According to r²SCAN, Hf1 Nb1 (space group Imma, No. 74) has an absorption of a small sphere in water (400 to 700 nm) of 15 μm²/μm³ and an absorption of a small sphere in water (700 to 1350 nm) of 4.3 μm²/μm³. At the r²SCAN level, Ni1 P1 S1 (space group P213, No. 198) shows an absorption of a small sphere in water (400 to 700 nm) of 9.9 μm²/μm³ and an absorption of a small sphere in water (700 to 1350 nm) of 7.3 μm²/μm³. At the r²SCAN level, C2 Ga2 Mo3 Ti1 (space group P3m1, No. 156) shows an absorption of a small sphere in water (400 to 700 nm) of 12 μm²/μm³ and an absorption of a small sphere in water (700 to 1350 nm) of 4.7 μm²/μm³. According to r²SCAN, PtZn2Al (space group Pmmn) has an absorption of a small sphere in water (400 to 700 nm) of 15 μm²/μm³ and an absorption of a small sphere in water (700 to 1350 nm) of 5.3 μm²/μm³. At the r2SCAN+rVV10 level, ordered LaSb0.8As0.2 (space group I4/mmm, No. 139) shows an absorption of a small sphere in water (400 to 700 nm) of 11 μm²/μm³ and an absorption of a small sphere in water (700 to 1350 nm) of 4.9 μm²/μm³. At the r²SCAN level, Au2 Ba5 Zn5 (space group C2/m, No. 12) shows an absorption of a small sphere in water (400 to 700 nm) of 37 μm²/μm³ and an absorption of a small sphere in water (700 to 1350 nm) of 7.0 μm²/μm³. At the r²SCAN level, Al12 Ta1 (space group Im-3, No. 204) shows an absorption of a small sphere in water (400 to 700 nm) of 7.2 μm²/μm³ and an absorption of a small sphere in water (700 to 1350 nm) of 2.3 μm²/μm³. According to r²SCAN, Ca3MgCu3 (space group Cmcm) has an absorption of a small sphere in water (400 to 700 nm) of 42 μm²/μm³ and an absorption of a small sphere in water (700 to 1350 nm) of 3.6 μm²/μm³.